Calculated properties

At the r2SCAN+rVV10 level, orthorhombic Sc5Co2In4 (space group Pbam) shows a mass density of 6.21 g/cm3, an E_hull (compound itself excluded from the hull) of 2 meV atom⁻¹, a cohesive energy (E_coh) of 4.28 eV atom⁻¹ and a N(EF) of 0.48 per eV per atom.
At the r2SCAN level, GdMoB4 (space group Pbam) shows a mass density of 7.65 g/cm3, an E_hull (compound itself excluded from the hull) of -32 meV atom⁻¹ and a cohesive energy (E_coh) of 6.37 eV atom⁻¹.
At the r2SCAN level, tetragonal NbAu3 (space group P4/mmm) shows a mass density of 16.23 g/cm3, an E_hull (compound itself excluded from the hull) of 3 meV atom⁻¹, a cohesive energy (E_coh) of 4.30 eV atom⁻¹ and a N(EF) of 0.53 per eV per atom.
At the PBEsol level, orthorhombic Sc6TcPd5 (space group Cmmm) shows a mass density of 7.26 g/cm3, an E_hull (compound itself excluded from the hull) of -6 meV atom⁻¹ and a N(EF) of 0.60 per eV per atom.
According to r2SCAN+rVV10, K3BP2 (space group C2/c) has a mass density of 1.86 g/cm3, an E_hull (compound itself excluded from the hull) of -90 meV atom⁻¹ and a cohesive energy (E_coh) of 3.24 eV atom⁻¹. When K3BP2 (monoclinic) is measured, the density is 1.802 g/cm³ (single crystal, X-ray density).
According to r2SCAN, kyawthuite (BiSbO4) (space group C2/c) has a mass density of 8.31 g/cm3, an E_hull (compound itself excluded from the hull) of -73 meV atom⁻¹ and a cohesive energy (E_coh) of 4.21 eV atom⁻¹.
At the r2SCAN+rVV10 level, orthorhombic Ag3TeSe4 (space group Cmmm) shows a mass density of 7.30 g/cm3, an E_hull (compound itself excluded from the hull) of 24 meV atom⁻¹, a cohesive energy (E_coh) of 2.91 eV atom⁻¹ and a N(EF) of 0.45 per eV per atom.
At the r2SCAN level, TiVC (space group I-42d) shows a mass density of 5.11 g/cm3, an E_hull (compound itself excluded from the hull) of 69 meV atom⁻¹, a cohesive energy (E_coh) of 6.28 eV atom⁻¹ and a N(EF) of 0.44 per eV per atom.
At the r2SCAN level, rhombohedral MgAg3In3 (space group R3m) shows a mass density of 7.76 g/cm3, an E_hull (compound itself excluded from the hull) of 47 meV atom⁻¹, a cohesive energy (E_coh) of 2.57 eV atom⁻¹ and a N(EF) of 0.28 per eV per atom.
At the r2SCAN level, cubic V6IrSi (space group Pm-3) shows a mass density of 8.31 g/cm3, an E_hull (compound itself excluded from the hull) of 19 meV atom⁻¹, a cohesive energy (E_coh) of 5.49 eV atom⁻¹ and a N(EF) of 1.04 per eV per atom.
At the r2SCAN+rVV10 level, inverse perovskite Ba3PbO (space group Pm-3m) shows a mass density of 6.50 g/cm3, a cohesive energy (E_coh) of 4.17 eV atom⁻¹ and a N(EF) of 0.023 per eV per atom.
At the r2SCAN level, monoclinic InB3O6 (space group C2) shows a mass density of 3.37 g/cm3, an E_hull (compound itself excluded from the hull) of 43 meV atom⁻¹ and a cohesive energy (E_coh) of 6.17 eV atom⁻¹.
At the r2SCAN level, tetragonal MnFe4SiB2 (space group I4/mcm) shows a mass density of 6.90 g/cm3, an E_hull (compound itself excluded from the hull) of 31 meV atom⁻¹, a cohesive energy (E_coh) of 5.15 eV atom⁻¹ and a N(EF) of 0.49 per eV per atom.
According to r2SCAN+rVV10, orthorhombic lanthanum tritelluride (space group Cmcm) (treated as non-magnetic) has a mass density of 6.70 g/cm3, a cohesive energy (E_coh) of 4.19 eV atom⁻¹ and a N(EF) of 0.197 per eV per atom. When LaTe3 (orthorhombic (pseudotetragonal), Cmcm) is measured, the density is 6.88 g/cm³.
According to r2SCAN+rVV10, monoclinic In2Ti2O7 (space group C2/m) has a mass density of 4.86 g/cm3, an E_hull (compound itself excluded from the hull) of 56 meV atom⁻¹ and a cohesive energy (E_coh) of 5.83 eV atom⁻¹.
At the r2SCAN level, cubic Y2CoGe6 (space group Fm-3m) shows a mass density of 6.66 g/cm3, a cohesive energy (E_coh) of 4.26 eV atom⁻¹ and a N(EF) of 0.606 per eV per atom.
At the r2SCAN level, orthorhombic YMnGa (space group Pnma) shows a mass density of 5.76 g/cm3, an E_hull (compound itself excluded from the hull) of -1 meV atom⁻¹, a cohesive energy (E_coh) of 3.91 eV atom⁻¹ and a N(EF) of 0.31 per eV per atom.
According to r2SCAN, rock-salt zinc selenide has a mass density of 6.38 g/cm3, an E_hull (compound itself excluded from the hull) of 319 meV atom⁻¹, a cohesive energy (E_coh) of 2.53 eV atom⁻¹ and a N(EF) of 0.23 per eV per atom. Experimentally, ZnSe (F-43m) has a density of 5.3 g/cm³ (polycrystal, hot-pressed) and a cohesive energy of 125 kcal/mol.
At the r2SCAN+U+rVV10 level, orthorhombic Ti2VO4 (space group Fdd2) shows a mass density of 4.75 g/cm3 and an E_hull (compound itself excluded from the hull) of 43 meV atom⁻¹.
At the r2SCAN+rVV10 level, Sc7SbS5 (space group Cmcm) shows a mass density of 4.03 g/cm3, an E_hull (compound itself excluded from the hull) of 16 meV atom⁻¹, a cohesive energy (E_coh) of 5.53 eV atom⁻¹ and a N(EF) of 0.64 per eV per atom.
At the vdW-DF3-opt2 level, monoclinic Y2I3 (space group C2/m) shows a mass density of 5.21 g/cm3 and an E_hull (compound itself excluded from the hull) of 33 meV atom⁻¹.
According to r2SCAN, tetragonal VNi12Ge3 (space group P4/mmm) has a mass density of 9.20 g/cm3, an E_hull (compound itself excluded from the hull) of 1 meV atom⁻¹, a cohesive energy (E_coh) of 4.75 eV atom⁻¹ and a N(EF) of 0.29 per eV per atom.
At the r2SCAN level, tetragonal FeIr3 (space group I4/mmm) shows a mass density of 19.05 g/cm3, an E_hull (compound itself excluded from the hull) of 16 meV atom⁻¹ and a cohesive energy (E_coh) of 6.61 eV atom⁻¹. As measured, FeIr3 (chengdeite, Pm-3m) has a density of 19.3 g/cm³ (X-ray density).
At the r2SCAN level, cubic Ti32N31 (space group Pm-3m) (treated as non-magnetic) shows a mass density of 5.38 g/cm3, a cohesive energy (E_coh) of 6.66 eV atom⁻¹ and a N(EF) of 0.428 per eV per atom.